Calculated properties

When α-cristobalite-like carbon dioxide(001) surface (P41212) (9.9-Å-thick slab) is calculated with DFT (PBE), the mean distance to the nearest neighbour is 1.339 Å, the distance between the film's outermost nuclei is 9.957 Å and the shortest distance between two atoms is 1.185 Å.

When N substituting for O (site 1 of 8) in HfZrTi2O8 (Pm) (6.25% N) is calculated with DFT (LDA), the net spin moment of the cell is 0.999 μB and the largest spin moment on one atom is 0.460 μB.

We ran PET-OMat-S (machine-learned potential) on a neutral B-on-C antisite in tetragonal LaB4C2 (P4/mmm) (28-atom supercell, referenced to the pure elements) and found that its defect formation energy is -2.25 eV.

When a two-dimensional crystal of MgFeClBr3 is calculated with hybrid DFT (HSE06) (remark: doubtful), the theoretical band gap is 3.22 eV.

When orthorhombic hafnia(100) surface (Pca21) (5.2-Å-thick slab) is calculated with HSE06@PBE, the ionization energy is 8.65 eV.

We ran HSE06@PBE on HgZn2Te3 (P3m1) and found that its theoretical band gap is 1.10 eV.

We ran DFT (r2SCAN) on zinc-blende boron phosphide(110) surface (11.2-Å-thick slab) (remark: doubtful: it includes the strain energy of another functional's geometry) and found that its surface energy is 2.11 J/m2.

When monoclinic ordered Ta0.5Nb0.5Bi (Pc) is calculated with PW91, the energy of formation is 0.43 eV/atom.

When a two-dimensional crystal of rhombohedral antimony(III) telluride (R-3m) (3L) is calculated with r2SCAN+rVV10, the electron affinity is 4.34 eV.

When rhombohedral Pb4SnSe5(11-20) surface (R-3m) (4.4-Å-thick slab) is calculated with DFT (r2SCAN) (remark: doubtful: it includes the strain energy of another functional's geometry), the surface energy is 0.22 J/m2.

We ran DFT (PBEsol) on the (111) surface of Al (Fm-3m) (7.0 Å film) and found that its mean distance to the nearest neighbour is 2.827 Å, its distance between the film's outermost nuclei is 4.604 Å and its shortest distance between two atoms is 2.827 Å.

We ran HSE06@PBE on a sheet of Mo2S3Te (Cm) (2 layers) (remark: doubtful) and found that its ionization energy is 6.08 eV.